Computed values

Crystal & Case & Functional & Remark & ⁹¹Zr isotropic hyperfine coupling constant [MHz] \\
\hline
monoclinic ZrO₂ & La_{Zr}-v_{O} complex, charge 0, spin 1/2, on the O site with 3 Zr at a mean 2.09 Å, about C1 symmetry, nucleus: Zr with 7 O at 2.04 to 2.29 Å, 3.46 Å from the atom with the most spin & PBEsol on HSE06 geometries & hardly checked against measurements for such a metal; much of the isotropic part may be the PAW potential's error; the isotropic part is numerically unsure by about 3 MHz; the orbital term is left out, and may be large; the isotropic part lacks core polarization & -9.18 \\